Calculated properties

When SnSSe(S-Sn-Se)/ZrSe₂ on sliding AbC AbC → AbC BcA, SnSSe on top and its atoms listed from the bottom (anion positions in capital letters, lowest plane first, strained to remove the lattice mismatch) is calculated with rev-vdW-DF2 (remark: not checked against measurements; rough, as the gap is nearly or fully closed), the change in the electrostatic potential step (vacuum above minus below) is -6.1 mV and the switchable 2D polarization (half the magnitude of the change in the vertical dipole per area) is 0.027 pC/m. When the reaction Ir(C2H4)2Cp(g) + 9/4 H2O(g) → Ir(s) + 7/8 CpH(g) + 7/4 C2H4(g) + 9/8 CO2(g) + 21/8 H2(g) is calculated with CCSD(T) with measured sublimation enthalpies, the reaction enthalpy at 298 K is 1.09 eV. When O on C's site next to a vacancy of C in 4H-SiC (P63mc) (on the hexagonal site of C and the quasi-cubic site of C, net spin 0 μB at charge +2 and 1 μB at charge +1) is calculated with DD-r2SCAN, the mass-weighted displacement ΔQ between the charge states (+2/+1) is 1.58 amu^½ Å and the largest displacement of an atom between the charge states (+2/+1) is 0.21 Å. When a Ga vacancy with extra H near the interface of a-HfO₂ deposited on a-InGaZnO₄ (1.0 Å deep in a-InGaZnO₄, measured from interface 1) is calculated with HISS (remark: one site in one model; a metastable level in HSE06; includes a wider rearrangement of the stack; an unsure charge correction; a broken-symmetry spin state; the same calculation in HSE06 missed its lab check), the transition level above valence band of amorphous InGaZnO4 (+4/+3) is 1.93 eV.